{"formula": "neutral He atom interacting with a neutral Re atom in vacuum", "case": "lowest electronic state found, relative to the separated-atom limit", "xc": "scalar-relativistic ωB97M-V", "remark": "not checked against measurements; lacks spin-orbit coupling, which matters here", "interaction energy (3.25 Å apart) [eV]": 0.031}
{"formula": "neutral S atom interacting with a neutral Zr atom in vacuum", "case": "lowest electronic state found, relative to the separated-atom limit", "xc": "scalar-relativistic Hartree-Fock", "remark": "not checked against measurements", "interaction energy (0.2 Å apart) [eV]": 11618.6, "interaction energy (0.25 Å apart) [eV]": 7111.9, "interaction energy (0.3 Å apart) [eV]": 4650.8, "interaction energy (0.35 Å apart) [eV]": 3226.6, "interaction energy (0.4 Å apart) [eV]": 2332.4, "interaction energy (0.45 Å apart) [eV]": 1676.2}
{"formula": "neutral Si atom interacting with a neutral Cl atom in vacuum", "case": "lowest electronic state found, relative to the separated-atom limit", "xc": "scalar-relativistic ωB97M-V", "remark": "not checked against measurements", "interaction energy (0.4 Å apart) [eV]": 1150.6, "interaction energy (0.45 Å apart) [eV]": 835.8, "interaction energy (0.5 Å apart) [eV]": 617.5, "interaction energy (0.6 Å apart) [eV]": 358.5, "interaction energy (0.7 Å apart) [eV]": 224.6, "interaction energy (0.8 Å apart) [eV]": 149.0}
{"formula": "neutral H atom interacting with a neutral S atom in vacuum", "case": "lowest electronic state found, relative to the separated-atom limit", "xc": "scalar-relativistic CCSD(T)", "remark": "not checked against measurements", "interaction energy (0.25 Å apart) [eV]": 269.2, "interaction energy (0.3 Å apart) [eV]": 191.1, "interaction energy (0.35 Å apart) [eV]": 141.1, "interaction energy (0.4 Å apart) [eV]": 106.1, "interaction energy (0.45 Å apart) [eV]": 80.21, "interaction energy (0.5 Å apart) [eV]": 60.45}